Simulation summary

loss of one H atom from adsorbed CH3CH(CH3)OH to the Ru(0001) surface, leaving CH3CH(CH3)O* and H*, at a CO precoverage of 9.8 per nm², 1.02 nm² cell | r2SCAN+rVV10//rev-vdW-DF2 (remark: the same calculation in rev-vdW-DF2 missed its lab check on clean surfaces' barriers; the barrier may be too high, as the path starts above the reactants' lowest state; any barrier to entering the layer is left out) | ETS − E(gas-phase reactant): -0.22 eV
reaction MoCp(CO)2(NO)* → Mo(cyclo[CCHCHCHCH])(CO)2(NO)* + H* on Mo(110) precovered with 6.8 O per nm², 1.75 nm² cell | r2SCAN+rVV10//rev-vdW-DF2 (remark: the same calculation in rev-vdW-DF2 missed its lab check on clean surfaces' barriers; the barrier may be too high, as the path starts above the reactants' lowest state) | ETS − E(gas-phase reactant): -4.12 eV | ΔΔE_TS (covered − clean, each vs. gas phase): 0.59 eV
splitting of surface-bound CH3CH(CH3)OH into surface-bound CH3C(CH3)OH and H on the rhodium (111) surface already carrying 1.9 ethylcyclopentadienyl ligands per square nanometer, 1.57 nm² cell | rev-vdW-DF2 (remark: this method missed its lab check on clean surfaces' barriers; any barrier to entering the layer is left out) | ETS − E(gas-phase reactant): 0.11 eV